[HSE06] α-Al2O3 (space group #167), Mo interstitial (Mo_i), μ_i = μ_i(pure element) for every species (remark: a lower state may be missing; the guest may have taken a host atom's site; a hybrid suits this metal reservoir poorly; not checked against measurements): defect formation energy at mid-gap = 8.12 eV, most stable charge state with the Fermi level at midgap = 3 e, defect formation energy at the valence band maximum (q = +5) = -7.31 eV, defect formation energy at the valence band maximum (q = +4) = -6.32 eV, defect formation energy at the valence band maximum (q = +3) = -4.04 eV
[RPBE+D4] interstitial O at the coincidence interface of tetragonal MoSi2(110) with two sheets of graphene, one solute atom per 0.71 nm², matched at 4:13 surface cells, rotated by 13.9°, graphene strained by 2.1% and 1.8% (remark: the same calculation in r2SCAN missed its lab check; an idealized interface, with no sites tried inside the graphene): change in work of separation per solute atom (Rice-Wang model, solute left on the graphene surface, negative for embrittlement) = 4.05 eV
[harmonic transition-state theory on optB88-vdW//rev-vdW-DF2] reaction COOH* → CO* + OH* on Mo/Si-terminated tetragonal MoSi2(110) (remark: the same calculation in rev-vdW-DF2 missed its lab check on barriers): 200 °C forward rate constant, log10(k/s⁻¹) = 8.1, 300 °C forward rate constant, log10(k/s⁻¹) = 9.1, 400 °C forward rate constant, log10(k/s⁻¹) = 9.8, 300 °C reverse rate constant per site at unit coverages, log10(k/s⁻¹) = -3.7
[ωB97M-V without VV10//ωB97X-D3(BJ)] gaseous CuF(dmap), name: (1-dimethylamino-2-propoxo)fluorocopper: μ_tot = 5.27 D
[PBEsol] Ru(30-31) surface (space group #194), non-reconstructed, misoriented from (10-10), terraces capped by a narrowly spaced plane pair, energetically preferred edge termination at the PBEsol level, its lowest-coordination site being Ru with 8 nearest neighbors (remark: not checked against measurements): surface energy = 3.47 J m-2
[rev-vdW-DF2] the reaction CoCl2* + Si(CH3)3* → CoCl* + SiCl(CH3)3* on Co(0001) (remark: this method missed its lab check; the saddle is only one stage's, and another may be higher; DFT didn't follow the whole path): reaction barrier referenced to the separately adsorbed reactants = 1.49 eV
[r2SCAN on HSE06 geometries] w-AlN, N vacancy (VN), spin-1/2 center with charge 0, near-Cs symmetry: total spin population on the Al atoms = 0.71 electrons, total spin population on the N atoms = 0.29 electrons
[PBEsol on rescaled r2SCAN geometries] RhAl (space group #221), bound F–vacancy pair, with the vacancy on the Al site,, F coordinated by 8 Rh and 6 Al, vacancy formation energy included, F referenced to F2 gas and removed Al to elemental Al (remark: not checked against measurements): solution energy without ZPE correction = 1.46 eV, ΔE_sol (with r2SCAN ZPE correction) = 1.45 eV
[r2SCAN+rVV10] a-Si3N4 surface bearing 4.3 NH2 groups and 4.3 NH groups per nm², reaction [C2H2O2]H* + RuO4 → [C2H2O2]ORuO2(OH)* at a full inhibitor layer of acetic acid (bound by AcOH + NH2* → C2H3O2* + NH3; 4.3 per nm²), supercell area of 1.16 nm² (remark: not checked against measurements; from a constrained structure, not a true saddle; its edge-sharing tetrahedra may be unusually reactive; one patch of a glass that a learned potential made; the slab has a lower form): E_TS relative to the separated reactants = 0.31 eV, surface reaction barrier starting from the adsorbed state = 0.98 eV
[ωB97M-V//ωB97X-D3(BJ)] gaseous TaOI⁻, doublet, anion of: iodooxotantalum: electronic energy of the quartet relative to the doublet = 0.29 eV
[transition-state theory on HSE06-D3(BJ)//r2SCAN+rVV10 with a CCSD(T) cluster correction] chlorine-passivated silicon (001) surface with 2×1 periodicity, reaction H2(g) + Cl* → H* + HCl(g) (exchange with a surface group; the two bonds swap partners) at a surface Ge atom next to Si, surface supercell of 2.36 nm² (remark: not checked against measurements; other bonds change too): decadic logarithm of the rate per available site in 1/s, from the gas phase over the barrier, at 1 Torr and 400 °C = -10.8, decadic logarithm of the rate per available site in 1/s, from the gas phase over the barrier, at 1 Torr and 600 °C = -7.4, decadic logarithm of the rate per available site in 1/s, from the gas phase over the barrier, at 1 Torr and 800 °C = -5.2, decadic logarithm of the rate per available site in 1/s, from the gas phase over the barrier, at 1 Torr and 1000 °C = -3.8
[r2SCAN+rVV10] m-Hf0.5Zr0.5O2 (space group P21/c) with substitutional Gd at 6.25% and Sc at 6.25% of cation sites plus charge-compensating vacancies at 3.12% of O sites, fully relaxed, single Hf14Zr14Gd2Sc2O62 SQS: cell angle beta = 99.4 degrees, cell volume divided by the number of cation sites = 35.25 Å3
[r2SCAN with HSE06 band edges] hexagonal La2O3 (space group P-3m1), N on O's site, on the 1a site with 6 La + 6 O neighbours at a mean 2.94 Å (remark: such peaks were too low in GaN; this method missed its lab check on levels): peak photon energy emitted if electron capture by the 0 charge state is radiative = 2.19 eV
[r2SCAN-D4//ωB97X-D3(BJ)] gas-phase dissociative electron attachment e⁻ + SnMe3(NEt2) → SnMe2(NEt2) + CH3⁻ (remark: not checked against measurements): reaction threshold energy from thermochemistry at 0 K = 2.61 eV
[rev-vdW-DF2] dissociation of adsorbed H2O into adsorbed OH and H on the Ni/Si-terminated NiSi(111) surface (remark: this method missed its lab check): forward barrier E_a,fwd, referenced to the adsorbed reactant = 0.28 eV, apparent activation energy relative to the gas-phase reactant = -0.31 eV
[ωB97M-V/SMD//B3LYP-D4] first intermediate in the aqueous cleavage of the Si-O bond of Si(OH)2-O in the ring Si(OH)2O(SiH2O)3 (a cluster model of SiO2) by H3PO4, 3 further explicit waters, etchant at 1 mol/L, associative path; at this point: adduct: Wiberg bond order between the central Si and the leaving O = 0.62, IAO partial charge of the central Si = 1.87 e, leaving-oxygen IAO charge = -0.99 e
[PBEsol] rutile-type TiO2–GeO2 superlattice with (110) interfaces, alternating 2 and 1 cation planes, zero stress (remark: not checked against measurements): relative energy vs. 0.667 rutile TiO2 + 0.333 rutile GeO2 = 19.0 meV per formula unit
[rev-vdW-DF2] α-cristobalite SiO2(101) with 4.9 single silanols per nm², band of the Mo-O stretch of OH bonded to Mo (one mode per cell) at the reacting site after the step O-MoCl4* + H2O + H2O → O-MoCl3(OH)* + HCl + H2O (earlier: MoCl5 binds at O-H and loses Cl as HCl), 1.6 nm² cell (remark: not checked against measurements; the product may have lower forms): integrated IR absorption intensity per cell, polarised along the surface normal = 10 km/mol
[LDA] Mg and Mo co-doped wurtzite AlN (6.25% and 2.08% of cation sites, respectively), fully relaxed, single Al44Mg3MoN48 SQS (remark: the same calculation in r2SCAN+rVV10 missed its lab check): ε_∞ perpendicular to c = 4.74, extraordinary component of the high-frequency dielectric tensor, E ∥ c = 5.10
[binary-encounter-Bethe (BEB) theory on Hartree-Fock orbitals with an ωB97M-V threshold] gaseous N2O, name: nitrous oxide (remark: not checked against measurements): total ionization cross section at an incident electron energy of 15 eV = 0.225 Å², total ionization cross section at an incident electron energy of 20 eV = 0.726 Å², total ionization cross section at an incident electron energy of 30 eV = 1.94 Å², total ionization cross section at an incident electron energy of 50 eV = 3.25 Å², total ionization cross section at an incident electron energy of 70 eV = 3.77 Å², total ionization cross section at an incident electron energy of 100 eV = 3.96 Å²
[HSE06 on r2SCAN+rVV10 geometries] isolated slab with 2 metal-atom layers built from bulk P21/c HfO2 in the (100) orientation, clean surface (remark: not checked against measurements; the k-mesh can miss a band edge): average bulk-based EA of the two surfaces = 2.79 eV
[HSE06 band edges on the r2SCAN+rVV10 line-up] Pca2_1 Hf0.5Zr0.5O2(111) ferroelectric capacitor with Cr(111) electrodes under short-circuit boundary conditions, 6-cation-layer monodomain ordered-alloy film, abrupt interfaces, body-centered cubic chromium strained to match, cubic fluorite as the polarization reference (remark: this method missed its lab check; the electrode is strained by up to 6.0%; sensitive to spin): n-type SBH (polarization away from the interface) = 1.49 eV, n-type Schottky barrier with polarisation pointing towards the interface = 1.91 eV, p-type Schottky barrier with polarisation pointing away from the interface = 4.27 eV, Schottky barrier for holes Φ_Bp (P toward the contact) = 3.85 eV
[r2SCAN-D4/SMD//B3LYP-D4 with no outer waters] aqueous conversion of [Mn(OH)3(H2O)3] (octahedral, quintet) to [Mn(OH)3(H2O)2] (square pyramidal, quintet), balancing H2O in the liquid state (remark: not checked against measurements): standard Gibbs energy difference (products − reactants) at 25 °C = -2.3 kJ mol⁻¹
[r2SCAN+rVV10] free-standing (001) slab of polar orthorhombic (Pca21) Hf0.5Zr0.5O2 with 4 cation layers, polarization along the c axis, alternating Hf/Zr layers, per 26 Å² surface cell: 2 adsorbed H2O per side, 1 H⁺ moved from the positive to the negative side (remark: not checked against measurements): mean cation Bader charge Q_B in cation layer 1 from the positively polarised surface = 2.68 e, mean cation Bader charge Q_B in cation layer 2 from the positively polarised surface = 2.67 e, mean cation Bader charge Q_B in cation layer 3 from the positively polarised surface = 2.67 e, mean cation Bader charge Q_B in cation layer 4 from the positively polarised surface = 2.68 e
[PBE0-D3(BJ)//ωB97X-D3(BJ)] the gas-phase dissociative ionization e⁻ + MoO2Cl2(SMe2) → MoO2Cl2 + Me2S⁺ + 2 e⁻ (remark: not checked against measurements): reaction threshold energy from thermochemistry at 0 K = 9.06 eV
[r2SCAN molecular dynamics] uncovered W(100) substrate, one impact of a neutral 25 eV He atom, normal impact, in-plane distance from the aim point 1.27 Å for outermost-layer W and 1.01 Å for W at depth 1.5 Å, sample at 0 K, depths referenced to the topmost host atom, negative outward (remark: one trajectory, not a mean): change in potential energy ΔU at t = 12.4 fs = 14.91 eV, change in potential energy ΔU at t = 13.7 fs = 23.83 eV, change in potential energy ΔU at t = 19 fs = 10.82 eV, change in potential energy ΔU at t = 23.5 fs = 1.46 eV, change in potential energy ΔU at t = 27.6 fs = 0.74 eV, change in potential energy ΔU at t = 31.7 fs = 0.81 eV
[PBEsol] substitutional P on the Al site at the Al3Sc(111)/Ti(0001) coincidence interface, 1 solute per 0.87 nm², 1:4 surface unit cell match, twist angle 0°, Ti strain -1.6% and -1.6% (remark: not checked against measurements; an idealized interface, with no sites tried inside the Ti; a lower structure may exist; a lower, rearranged form isn't counted): lowest segregation energy, referenced to a substitutional site in bulk Al3Sc (negative values favour segregation) = -0.87 eV
[transition-state theory on r2SCAN+rVV10] Si(100)-2×1:H, with a single H on every dimer atom, reaction [C4H9O3P]H* + MoO2Cl2 → [C4H9O3P]MoO2Cl* + HCl at a full inhibitor layer of butylphosphonic acid (bound by BuPO3H2 + H* → PC4H10O3* + H2; 5.1 per nm²), 10 Pa gas pressure, 1.18 nm² cell (remark: not checked against measurements; a chelated product may be lower; from a constrained structure, not a true saddle; the products lie above the transition state; with estimated vibrations): lg(r_net / s⁻¹) per site, competing pathways excluded, T = 250 °C = -13.1, lg(r_net / s⁻¹) per site, competing pathways excluded, T = 400 °C = -9.8, lg(r_net / s⁻¹) per site, competing pathways excluded, T = 550 °C = -7.7
[ωB97M-V//ωB97X-D3(BJ)] the gas-phase dissociation AlH2(PH3)⁺ → AlH2 + PH3⁺ (remark: not checked against measurements): energy change on dissociation at 0 K = 4.55 eV
[CCSD(T)//ωB97X-D3(BJ)] gas-phase EI fragmentation pathway TaF3Cl2 + e⁻ → TaF3Cl + Cl⁺ + 2e⁻ (remark: not checked against measurements): reaction threshold energy from thermochemistry at 0 K = 17.05 eV
[TASK on r2SCAN geometries] Si (Fd-3m) with Sb on 1.56% of the Si sites (7.7×10²⁰ cm⁻³), periodic array of neutral dopants, at the undoped r2SCAN lattice, no spin-orbit coupling (remark: the same calculation in HSE06 missed its lab check): calculated band gap change of the undoped host at the same electron concentration in a jellium background = -0.018 eV, optical effective mass of the undoped host with the same number of electrons added in a jellium background = 0.348 m0, unscreened ω_p of the jellium-compensated pristine host at equal electron concentration = 1.75 eV
[HSE06] diamond-cubic Ge (space group Fd-3m), interstitial F next to interstitial H, at the measured lattice, charge 0, C3v symmetry, local vibrational mode: the 2nd highest of 3, mainly a stretch of Ge-F (remark: the structure may be metastable in r2SCAN): harmonic vibrational frequency (64-site supercell, single k-point) = 448 cm^-1